Computed values

1. Zr6Ba2BBr17 (space group I4/m): r²SCAN+rVV10 quadrupole coupling size (B) 0.045 MHz, highest NQR line (B) 0.023 MHz
2. Sn6Ta6Ca (space group P6/mmm): DFT-r2SCAN quadrupole coupling size (Ta) 2388 MHz, highest NQR line (Ta) 460 MHz
3. LaBaCl5 (space group C2/c): r²SCAN+rVV10 quadrupole coupling size (La) 39.6 MHz, highest NQR line (La) 8.31 MHz
4. Sr2MnZn2As2O2 (space group I4/mmm): DFT-r2SCAN quadrupole coupling size (O) 2.31 MHz, highest NQR line (O) 0.647 MHz